Calculated properties

rhombohedral CrMn3V2 (space group #166)
functional: hybrid DFT (HSE06)
lowest optical phonon at the zone centre (negative if imaginary): 165.6 cm⁻¹

orthorhombic AlHgZr2 (space group #65)
functional: PET-OMat-S (machine-learned potential)
bulk modulus: 102 GPa

monoclinic CrO12W3 (space group #8), biaxially strained by +2% in the (001) plane
functional: DFT (r2SCAN)
lattice constant a: 10.88 Å
lattice constant b: 10.93 Å
lattice constant c: 3.751 Å
density: 5.925 g/cm³
mean distance to the nearest neighbour: 1.761 Å
shortest distance from W to its first shell of neighbours: 1.746 Å

MoRh2Ga (space group I4/mmm)
functional: MACE-MPA-0 (machine-learned potential)
shear modulus (Hill average): 84.37 GPa
Young's modulus (Hill average): 226.9 GPa
elastic constant C11: 309.4 GPa
elastic constant C12: 222.4 GPa
elastic constant C13: 195.1 GPa
elastic constant C33: 351.7 GPa

rhombohedral ClF6Rb (space group #166)
functional: BEEF-vdW
formation energy: -1.3 eV/atom

monoclinic Ag2PtZn2 (space group #8)
functional: hybrid DFT (HSE06)
density of states within about 0.2 eV of the Fermi level: 0.207 states/eV per atom

PdAu2In2 (space group P-3m1)
functional: SCAN+rVV10
density of states within about 0.2 eV of the Fermi level: 0.358 states/eV per atom

Mg2In2Se3Te2 (space group P-3m1)
functional: rev-vdW-DF2
hole mass (harmonic mean over directions): 0.260 m_e